Calculated properties

Q: What does r²SCAN give for Sc5Mg4Au (P4/mmm)?
A: The ⟨V_Bader⟩(Sc) is 16.6 Å3, the ⟨V_Bader⟩(Mg) is 26.4 Å3 and the ⟨V_Bader⟩(Au) is 34.4 Å3.

Q: What does r²SCAN+rVV10 give for tetragonal NaCeSe4 (P4/nbm)?
A: The ⟨V_Bader⟩(Na) is 9.7 Å3, the ⟨V_Bader⟩(Ce) is 20.2 Å3 and the ⟨V_Bader⟩(Se) is 30.1 Å3.

Q: What does r²SCAN give for cubic NaSrRhH6 (F-43m)?
A: The ⟨V_Bader⟩(Na) is 9.4 Å3, the ⟨V_Bader⟩(Sr) is 18.3 Å3, the ⟨V_Bader⟩(Rh) is 17.6 Å3 and the ⟨V_Bader⟩(H) is 9.6 Å3.

Task: estimate the r²SCAN+rVV10 result for Fr2LiGdBr6 (Fm-3m).
Answer: ⟨V_Bader⟩(Fr) 42.5 Å3, ⟨V_Bader⟩(Li) 3.9 Å3, ⟨V_Bader⟩(Gd) 16.7 Å3 and ⟨V_Bader⟩(Br) 38.8 Å3

Task: estimate the r²SCAN result for hexagonal Th3Ni5 (P-62m).
Answer: ⟨V_Bader⟩(Th) 21.9 Å3 and ⟨V_Bader⟩(Ni) 16.2 Å3

Task: estimate the r²SCAN+rVV10 result for Tl2AgSbBr6 (P21/c).
Answer: ⟨V_Bader⟩(Tl) 31.1 Å3, ⟨V_Bader⟩(Ag) 19.4 Å3, ⟨V_Bader⟩(Sb) 20.4 Å3 and ⟨V_Bader⟩(Br) 35.1 Å3

Q: What does r²SCAN+U give for cubic V2Si2O7 (Fd-3m)?
A: The ⟨V_Bader⟩(V) is 8.2 Å3, the ⟨V_Bader⟩(Si) is 2.4 Å3 and the ⟨V_Bader⟩(O) is 10.5 Å3.

Q: What does r²SCAN give for orthorhombic Ca2IrCuAl4 (Amm2)?
A: The ⟨V_Bader⟩(Ca) is 14.2 Å3, the ⟨V_Bader⟩(Ir) is 39.8 Å3, the ⟨V_Bader⟩(Cu) is 27.7 Å3 and the ⟨V_Bader⟩(Al) is 15.0 Å3.

Q: What does r²SCAN+rVV10 give for triclinic C14H14IN3 (P-1)?
A: The ⟨V_Bader⟩(C) is 9.9 Å3, the ⟨V_Bader⟩(H) is 6.1 Å3, the ⟨V_Bader⟩(N) is 12.7 Å3 and the ⟨V_Bader⟩(I) is 55.6 Å3.

Task: estimate the r²SCAN result for cubic Zr6Rh16Si7 (Fm-3m).
Answer: ⟨V_Bader⟩(Zr) 13.8 Å3, ⟨V_Bader⟩(Rh) 16.7 Å3 and ⟨V_Bader⟩(Si) 11.1 Å3

Task: estimate the r²SCAN+rVV10 result for cubic La6In2ON (Fm-3m).
Answer: ⟨V_Bader⟩(La) 25.3 Å3, ⟨V_Bader⟩(In) 42.3 Å3, ⟨V_Bader⟩(O) 12.9 Å3 and ⟨V_Bader⟩(N) 14.3 Å3

Q: What does r²SCAN+rVV10 give for orthorhombic Ba2InAsSe5 (Cmc2_1)?
A: The ⟨V_Bader⟩(Ba) is 26.8 Å3, the ⟨V_Bader⟩(In) is 19.8 Å3, the ⟨V_Bader⟩(As) is 19.2 Å3 and the ⟨V_Bader⟩(Se) is 33.5 Å3.

Task: estimate the r²SCAN result for tetragonal RhPdPtSb (P4/nmm).
Answer: ⟨V_Bader⟩(Rh) 15.5 Å3, ⟨V_Bader⟩(Pd) 14.8 Å3, ⟨V_Bader⟩(Pt) 17.5 Å3 and ⟨V_Bader⟩(Sb) 16.0 Å3

Task: estimate the r²SCAN result for rhombohedral Y8P3SeS4 (R-3m).
Answer: ⟨V_Bader⟩(Y) 15.3 Å3, ⟨V_Bader⟩(P) 30.0 Å3, ⟨V_Bader⟩(Se) 30.3 Å3 and ⟨V_Bader⟩(S) 28.1 Å3

Task: estimate the r²SCAN result for monoclinic Pt8Ga2Ge (C2/m).
Answer: ⟨V_Bader⟩(Pt) 17.7 Å3, ⟨V_Bader⟩(Ga) 9.8 Å3 and ⟨V_Bader⟩(Ge) 10.3 Å3

Q: What does r²SCAN give for Y5Ir4Sn (P4/mmm)?
A: The ⟨V_Bader⟩(Y) is 14.4 Å3, the ⟨V_Bader⟩(Ir) is 26.8 Å3 and the ⟨V_Bader⟩(Sn) is 34.0 Å3.

Q: What does r²SCAN give for tetragonal Sc5SnGe2 (I4/mcm)?
A: The ⟨V_Bader⟩(Sc) is 13.7 Å3, the ⟨V_Bader⟩(Sn) is 41.3 Å3 and the ⟨V_Bader⟩(Ge) is 29.6 Å3.

Task: estimate the r²SCAN result for monoclinic Na2(H6TeO6)(SO4) (Cc).
Answer: ⟨V_Bader⟩(Na) 8.7 Å3, ⟨V_Bader⟩(H) 1.6 Å3, ⟨V_Bader⟩(Te) 8.5 Å3, ⟨V_Bader⟩(S) 3.6 Å3 and ⟨V_Bader⟩(O) 16.7 Å3

Task: estimate the r²SCAN+U result for KNpF6 (P-31c).
Answer: ⟨V_Bader⟩(K) 20.0 Å3, ⟨V_Bader⟩(Np) 15.2 Å3 and ⟨V_Bader⟩(F) 18.1 Å3

Q: What does r²SCAN+rVV10 give for C30H30Dy2N2O16 (P-1)?
A: The ⟨V_Bader⟩(N) is 11.3 Å3, the ⟨V_Bader⟩(H) is 5.7 Å3, the ⟨V_Bader⟩(Dy) is 12.8 Å3, the ⟨V_Bader⟩(C) is 9.2 Å3 and the ⟨V_Bader⟩(O) is 15.9 Å3.

Task: estimate the r²SCAN result for RbTaB2O6 (Pmn21).
Answer: ⟨V_Bader⟩(Rb) 27.2 Å3, ⟨V_Bader⟩(Ta) 9.0 Å3, ⟨V_Bader⟩(B) 1.7 Å3 and ⟨V_Bader⟩(O) 16.7 Å3

Q: What does r²SCAN give for orthorhombic AgAu2Zn (Imm2)?
A: The ⟨V_Bader⟩(Ag) is 15.8 Å3, the ⟨V_Bader⟩(Au) is 19.3 Å3 and the ⟨V_Bader⟩(Zn) is 12.1 Å3.

Q: What does r²SCAN+rVV10 give for tetragonal RbGaTe2 (I4/mcm)?
A: The ⟨V_Bader⟩(Rb) is 26.6 Å3, the ⟨V_Bader⟩(Ga) is 17.7 Å3 and the ⟨V_Bader⟩(Te) is 45.0 Å3.

Task: estimate the r²SCAN result for orthorhombic Pd3Pt3Ga2 (Pmmm).
Answer: ⟨V_Bader⟩(Pd) 14.8 Å3, ⟨V_Bader⟩(Pt) 17.3 Å3 and ⟨V_Bader⟩(Ga) 11.0 Å3

Q: What does r²SCAN+rVV10 give for MnTaS4 (Pmn21)?
A: The ⟨V_Bader⟩(Mn) is 8.9 Å3, the ⟨V_Bader⟩(Ta) is 12.1 Å3 and the ⟨V_Bader⟩(S) is 23.5 Å3.

Task: estimate the r²SCAN result for orthorhombic BaIrH5 (Pna2_1).
Answer: ⟨V_Bader⟩(Ba) 25.4 Å3, ⟨V_Bader⟩(Ir) 19.8 Å3 and ⟨V_Bader⟩(H) 7.1 Å3

Task: estimate the r²SCAN result for Rb4PdO4 (C2/m).
Answer: ⟨V_Bader⟩(Rb) 25.6 Å3, ⟨V_Bader⟩(Pd) 17.1 Å3 and ⟨V_Bader⟩(O) 17.0 Å3

Task: estimate the r²SCAN result for PtAu2Zn3 (P4/mmm).
Answer: ⟨V_Bader⟩(Pt) 18.8 Å3, ⟨V_Bader⟩(Au) 19.5 Å3 and ⟨V_Bader⟩(Zn) 11.0 Å3

Q: What does r²SCAN give for tetragonal LiPbBiF8 (I-4)?
A: The ⟨V_Bader⟩(Li) is 3.2 Å3, the ⟨V_Bader⟩(Pb) is 11.9 Å3, the ⟨V_Bader⟩(Bi) is 15.9 Å3 and the ⟨V_Bader⟩(F) is 14.6 Å3.

Task: estimate the r²SCAN result for hexagonal Pd3AgAu3 (P6_3/m).
Answer: ⟨V_Bader⟩(Pd) 15.7 Å3, ⟨V_Bader⟩(Ag) 15.2 Å3 and ⟨V_Bader⟩(Au) 17.4 Å3

Q: What does r²SCAN+rVV10 give for monoclinic Pb6S5 (C2/m)?
A: The ⟨V_Bader⟩(Pb) is 27.4 Å3 and the ⟨V_Bader⟩(S) is 27.0 Å3.

Q: What does r²SCAN+rVV10 give for orthorhombic K2LiCaI5 (Cmc2_1)?
A: The ⟨V_Bader⟩(K) is 23.0 Å3, the ⟨V_Bader⟩(Li) is 4.1 Å3, the ⟨V_Bader⟩(Ca) is 14.7 Å3 and the ⟨V_Bader⟩(I) is 55.0 Å3.